Computed values

1. rhombohedral Au$_5$Cd (R32): anisotropic Eliashberg theory in PBEsol anisotropic Eliashberg T$_c$ 0.0 K
2. hexagonal La$_2$In$_2$I (P6$_3$/mmc): anisotropic Eliashberg theory in PBEsol anisotropic Eliashberg T$_c$ 0.0 K
3. Ti3N2H (R3m): anisotropic Eliashberg theory in PBEsol anisotropic Eliashberg T$_c$ 1.4 K
4. cubic LiPtBe$_2$ (Fm$\bar{3}$m): anisotropic Eliashberg theory in PBEsol anisotropic Eliashberg T$_c$ 2.9 K